{"compound": "Br6CdMn2", "space_group": "#162", "method": "HISS", "remark": "doubtful", "hole effective mass mh* harmonically averaged over directions [mₑ]": 0.861}
{"compound": "LiNaTe2Zn", "space_group": "#156", "method": "DFT-HSE06", "hole effective mass mh* harmonically averaged over directions [mₑ]": 0.438, "arithmetic mean of the Voigt and Reuss shear moduli [GPa]": 13.88, "Hill-averaged Young's modulus [GPa]": 35.44, "elastic tensor component C11 [GPa]": 56.98, "elastic tensor component C12 [GPa]": 20.99, "elastic tensor component C13 [GPa]": 12.29}
{"compound": "TlIn3Sc4O8", "space_group": "Pm", "method": "DFT-PBEsol", "remark": "doubtful", "hole effective mass mh* harmonically averaged over directions [mₑ]": 0.861}
{"compound": "YMn3Al2Ga2O12", "space_group": "C2/m", "method": "DFT-r2SCAN", "remark": "not the ground state; doubtful", "hole effective mass mh* harmonically averaged over directions [mₑ]": 3.674}
{"compound": "H2Na6SeTe", "space_group": "#225", "method": "PBEsol+D3(BJ)", "hole effective mass mh* harmonically averaged over directions [mₑ]": 0.888, "arithmetic mean of the Voigt and Reuss shear moduli [GPa]": 24.76, "Hill-averaged Young's modulus [GPa]": 58.94, "maximum zone-centre vibrational frequency of the computational cell [1/cm]": 862.2, "mixing energy relative to Na3TeH and Na3SeH in the Pm-3m structure [meV/atom]": 8.764, "polycrystalline Poisson's ratio ν (Hill average)": 0.190}
{"compound": "Cu2HfS2Se", "space_group": "#12", "method": "DFT-r2SCAN", "hole effective mass mh* harmonically averaged over directions [mₑ]": 0.534}
{"compound": "ordered In0.25Al0.625Ga0.125Te0.125Se0.375S0.5", "space_group": "#8", "method": "r2SCAN+D3(BJ)", "hole effective mass mh* harmonically averaged over directions [mₑ]": 0.344, "mixing energy relative to In2Al5GaTe4S4 and In2Al5GaSe4S4 in the Cm structure [meV/atom]": 0.634}
{"compound": "Ag2O6TeZn2", "space_group": "#12", "method": "DFT-PBEsol", "hole effective mass mh* harmonically averaged over directions [mₑ]": 1.639, "median of the optical transition energies [eV]": 6.642}
{"compound": "AuBr3ClNa5", "space_group": "#8", "method": "SOGGA", "hole effective mass mh* harmonically averaged over directions [mₑ]": 1.258, "mixing energy relative to Na5AuCl4 and Na5AuBr4 in the C2/m structure [meV/atom]": 2.040}
{"compound": "CuAgB2Se4", "space_group": "I-4", "method": "DFT-HSE06", "remark": "doubtful", "hole effective mass mh* harmonically averaged over directions [mₑ]": 0.487}
{"compound": "ordered K0.5Rb0.5CaAs", "space_group": "#99", "method": "DFT-r2SCAN", "hole effective mass mh* harmonically averaged over directions [mₑ]": 1.174, "median of the optical transition energies [eV]": 4.205}
{"compound": "CaCdPH", "space_group": "P63mc", "method": "r2SCAN+D3(BJ)-ATM", "hole effective mass mh* harmonically averaged over directions [mₑ]": 0.657}